Calculated properties

r2SCAN, intrinsic part, bands filled at 300 K predicts that delta-molybdenum mononitride (P63mc) has a r2SCAN spin Hall conductivity with spin polarization parallel to the spin current of 123 ħ/e S/cm and a spin Hall conductivity σSH from the r2SCAN meta-GGA of 62 ħ/e S/cm.
r2SCAN, intrinsic part, bands filled at 300 K gives SnPtTe (Pca21) a r2SCAN spin Hall conductivity with spin polarization parallel to the spin current of 3 ħ/e S/cm and a spin Hall conductivity σSH from the r2SCAN meta-GGA of -6 ħ/e S/cm.
r2SCAN, intrinsic part, bands filled at 300 K predicts that Bi2ZrH (R3m) has a r2SCAN spin Hall conductivity with spin polarization parallel to the spin current of 51 ħ/e S/cm and a spin Hall conductivity σSH from the r2SCAN meta-GGA of 6 ħ/e S/cm.
r2SCAN, intrinsic part, bands filled at 300 K gives Tl5Pd3Sr2 (Cmc21) a r2SCAN spin Hall conductivity with spin polarization parallel to the spin current of 303 ħ/e S/cm and a spin Hall conductivity σSH from the r2SCAN meta-GGA of 202 ħ/e S/cm.
r2SCAN, intrinsic part, bands filled at 300 K predicts that Ru2W (I41/amd) (remark: two meshes differ by 39) has a r2SCAN spin Hall conductivity with spin polarization parallel to the spin current of 19 ħ/e S/cm.
r2SCAN, intrinsic part, bands filled at 300 K gives Rh2HfSc (Fm-3m) a r2SCAN spin Hall conductivity with spin polarization parallel to the spin current of 0 ħ/e S/cm and a spin Hall conductivity σSH from the r2SCAN meta-GGA of 210 ħ/e S/cm.
r2SCAN, intrinsic part, bands filled at 300 K gives Hf5Bi4 (I4/m) (remark: without its moments) a r2SCAN spin Hall conductivity with spin polarization parallel to the spin current of 136 ħ/e S/cm and a spin Hall conductivity σSH from the r2SCAN meta-GGA of -408 ħ/e S/cm.
r2SCAN, intrinsic part, bands filled at 300 K predicts that skutterudite Ir2Sn3Te3 has a r2SCAN spin Hall conductivity with spin polarization parallel to the spin current of 1 ħ/e S/cm and a spin Hall conductivity σSH from the r2SCAN meta-GGA of -6 ħ/e S/cm.